{"formula": "wurtzite GaN", "sg": "P63mc", "case": "Mn on Ga's site next to interstitial Be, charge +1, spin 5/2, about Cs symmetry, nucleus: Ga with 4 N at 1.90 to 1.96 Å, 3.0 Å from the atom with the most spin, mean of 2 alike", "xc": "DD-PBE0 on HSE06 geometries", "remark": "the isotropic part lacks core polarization", "isotropic ⁶⁹Ga hyperfine coupling a [MHz]": 8.18, "axial ⁶⁹Ga hyperfine coupling b (A∥ = a + 2b) [MHz]": 0.78}